Computed values

HSE03 predicts that the CaRuCuSi2(1 0 0) surface (space group I-4m2) (t_film = 11.9 Å) has a work function Φ of 3.95 eV.
PBEsol predicts that the (010) surface of Ni3AgSn2Sb (space group Cm) (6.2 Å film) has a work function Φ of 4.46 eV.
r²SCAN gives the Ir2CoZn(1 0 0) surface (space group I-4m2) (t_film = 9.2 Å) a work function Φ of 5.05 eV.
BEEF-vdW gives a (001)-cut slab of Y2CoAl4Ge2 (~10 Å thick, indexed on the ordered crystal's axes, outermost Y replaced by Sc) a work function Φ of 3.57 eV.
HSE06 gives the Au5AgZn4(1 1 0) surface (space group P4/mmm) (t_film = 4.3 Å) (remark: doubtful) a work function Φ of 4.40 eV.
HSE06 gives the Ag2CuIn4(1 1 0) surface (space group C2/m) (t_film = 12.2 Å) a work function Φ of 4.01 eV.
r2SCAN+SOC predicts that the RuB(1 0 0) surface (space group Immm) (t_film = 8.7 Å) has a work function Φ of 4.78 eV.
PBEsol predicts that the CeNiZn(10-10) surface (space group P-62m) (t_film = 5.9 Å) has a work function Φ of 2.81 eV.
PBEsol gives the MgLaCuGa2(1 0 0) surface (space group I-4m2) (t_film = 8.5 Å) a work function Φ of 3.15 eV.
HSE06 predicts that the SrAgCu(11-20) surface (space group P-6m2) (t_film = 6.7 Å) (remark: doubtful) has a work function Φ of 3.21 eV.
optPBE-vdW predicts that the VW8Mo4(0001) surface (space group R-3m) (t_film = 11.7 Å) has a work function Φ of 4.19 eV.
r²SCAN predicts that the (100) surface of IrAu2Zn5 (space group I4/mmm) (6.0 Å film) (remark: doubtful: the cells may differ in a second way, such as a distortion that only some of them made, so their differences needn't come from the stated change) has a work function Φ of 4.59 eV.
r²SCAN gives the Heusler MgPd2Sb(1 1 0) surface (t_film = 11.4 Å) a work function Φ of 4.29 eV.
PBEsol gives the Ti3Cu4Ge2(10-10) surface (space group P-62m) (t_film = 21.2 Å) a work function Φ of 3.76 eV.
HSE06 gives a (100)-cut slab of TaNb2W2Mo (~10 Å thick, indexed on the ordered crystal's axes, outermost Mo replaced by Al) a work function Φ of 3.69 eV.
r²SCAN predicts that a (10-10) film of La6AlSb2 (about 7 Å thick (on the ordered crystal's own axes), with Y for the outermost La) has a work function Φ of 3.00 eV.
r²SCAN predicts that the Zr2Co2Al(1 0 0) surface (space group Immm) (t_film = 8.0 Å) has a work function Φ of 4.30 eV.
PBEsol gives the (100) surface of SrPtAuAl5 (space group Imm2) (6.2 Å film) a work function Φ of 4.02 eV.
r²SCAN gives the V4Rh(0 1 0) surface (space group C2/m) (t_film = 6.2 Å) a work function Φ of 4.65 eV.
PBEsol gives the Zr4AgZn(1 0 1) surface (space group P4/mmm) (t_film = 9.4 Å) a work function Φ of 3.39 eV.
r²SCAN gives the Pd2Ni2Zn3(10-11) surface (space group R-3m) (t_film = 7.0 Å) a work function Φ of 4.25 eV.
v2-sregTM gives the (110) surface of Nb4CrN5 (space group I4/m) (9.7 Å film) a work function Φ of 3.48 eV.
TASK gives the C54 RuAl2(0 0 1) surface (t_film = 11.0 Å) a work function Φ of 4.15 eV.
r²SCAN gives the Ba2SrAg(1 0 0) surface (space group Pnma) (t_film = 4.2 Å) a work function Φ of 2.28 eV.
LDA predicts that the (001) surface of ZrBi (space group P213) (8.6 Å film) has a work function Φ of 4.28 eV.
HSE06 gives the ScZr2P(0 1 0) surface (space group Cmcm) (t_film = 10.4 Å) a work function Φ of 3.83 eV.
AM05 gives the Fe4Pd4Ni5(1 0 0) surface (space group I4/m) (t_film = 9.4 Å) a work function Φ of 4.30 eV.
PBEsol predicts that the (110) surface of FeIr2Rh (space group Pmm2) (8.7 Å film) (remark: not the ground state) has a work function Φ of 5.37 eV.
r²SCAN gives the SrRhNiGa2(1 0 0) surface (space group I-4m2) (t_film = 4.1 Å) a work function Φ of 3.54 eV.
PBEsol predicts that the (110) surface of FeCo3Ga2 (space group P4/mmm) (6.0 Å film) has a work function Φ of 4.93 eV.
PBEsol gives the ScMnSi(0 0 1) surface (space group P4/nmm) (t_film = 13.3 Å) a work function Φ of 3.33 eV.
SOGGA predicts that the Te_Pd (q = 0) defect (12-fold site) in a sheet of Pd5SnTe2 (supercell size: 32 atoms) has a work function Φ of 4.29 eV.